Computed values

Task: estimate the AMSET without the carriers' screening of phonons (r2SCAN's bands fitted to HSE06's, with spin-orbit coupling) result for CaCd2Se3 (space group Imm2).
Answer: POP share of the total electron scattering rate at 900 K (pure crystal) 94 %, n-type power factor anisotropy at 900 K (AMSET, best-axis peak over worst-axis value at the same doping) 1.4, AMSET power factor at 900 K and optimal electron doping along the most favourable axis 4.7 μW/(cm K²), electrical conductivity at an electron concentration of 10¹⁹ cm⁻³ and 900 K (AMSET) 48 S/cm and μe (n = 10¹⁹ cm⁻³, 900 K, AMSET) 30 cm2/V·s

Task: estimate the HSE06 hybrid DFT result for Cd2SnSiP4 (space group I-4) (carriers: electrons).
Answer: minimum direct CB1–CB2 splitting near the CBM (HSE06, up to 5 eV) 0.22 eV

Task: estimate the r2SCAN meta-GGA result for Sr2Rh7P6 (100) (space group P-421m).
Answer: surface energy 1.25 J m-2

Q: What does r2SCAN meta-GGA give for YInSn (space group Cmcm)?
A: The B0 is 61 GPa.

Task: estimate the r2SCAN+rVV10 result for WNi8 (space group I4/mmm).
Answer: calculated energy gap 0.00 eV

Q: What does r2SCAN meta-GGA give for Ta2V3Si (10-10) (space group P63/mmc)?
A: The work function Φ is 4.39 eV.

Task: estimate the r2SCAN meta-GGA result for Pd3Se4 (space group R-3m).
Answer: phonon-limited resistivity at room temperature along the most conductive direction (r2SCAN, with any spin-orbit correction) 18.35 micro-ohm cm

Q: What does r2SCANh give for SnMoO2 (space group C2/m)?
A: The calculated energy gap is 0.00 eV.

Q: What does r2SCAN+rVV10 give for CuPt-ordered Ga0.5Al0.5As (01-15) (remark: may be polar)?
A: The surface energy is 1.18 J m-2.

Q: What does r2SCAN meta-GGA give for Fe3C-type Pt3Si?
A: The mass density is 17.17 g/cm3, the energy above the lowest-energy combination of other phases is 72 meV atom⁻¹, the cohesion energy is 5.96 eV per atom and the Fermi-level density of states is 0.23 per eV per atom.
Experimentally, it has a density of 17.19 g/cm³ (β, CFe3 type).

Q: What does r2SCAN+rVV10 give for MgSb3O6 (space group R-3)?
A: The atomic volume is 13.6 A^3/atom.

Q: What does r2SCAN meta-GGA give for RbCuHfTe3 (space group P21/m)?
A: The atomic volume is 32.1 A^3/atom.